{"formula": "Si(001)-(2×1) with all other surface sites capped by H", "case": "reaction Si2H6(g) → SiH3* + SiH3* (dissociative adsorption; SiH3 goes to the Si atom and SiH3 to the Ge atom) at the two atoms of one dimer (bare Si and bare Ge), 2.36 nm² cell", "xc": "transition-state theory on ωB97M-V//r2SCAN+rVV10 with a CCSD(T) cluster correction", "remark": "r2SCAN+rVV10 missed its lab check on barriers", "log10 of the rate constant of crossing the barrier in s⁻¹ (from the adsorbed state, 800 °C)": 8.6, "log10 of the rate constant of crossing the barrier in s⁻¹ (from the adsorbed state, 1000 °C)": 9.1}
{"formula": "(101) surface of α-cristobalite SiO2 with a single-silanol density of 4.9 nm⁻²", "case": "etch step (*O)3Si(SH) + HF(g) + H2O(g) → (*O)3SiF + H2O(g) + H2S(g) (HF replacing SH, with H2O as the proton's relay), 1.63 nm² cell", "xc": "transition-state theory on HSE06-D3(BJ)//r2SCAN+rVV10 with a CCSD(T) cluster correction", "remark": "r2SCAN+rVV10 missed its lab check on barriers", "log10 of the rate constant of crossing the barrier in s⁻¹ (from the adsorbed state, 25 °C)": -12.0, "log10 of the rate constant of crossing the barrier in s⁻¹ (from the adsorbed state, 250 °C)": -2.1, "log10 of the rate constant of crossing the barrier in s⁻¹ (from the adsorbed state, 600 °C)": 3.2}
{"formula": "otherwise H-terminated Si(110)", "case": "reaction SiHCl3(g) → SiHCl2* + Cl* (dissociative adsorption) at two top atoms that surface each other across a trough (bare Si and bare Si), 1.25 nm² cell", "xc": "transition-state theory on r2SCAN+rVV10", "remark": "this method missed its lab check on barriers", "log10 of the rate constant of crossing the barrier in s⁻¹ (from the adsorbed state, 800 °C)": 10.3}